{"formula": "B2 AuZn", "sg": "Pm-3m", "case": "(211) surface", "xc": "r²SCAN", "surface formation energy [J m⁻²]": 0.93}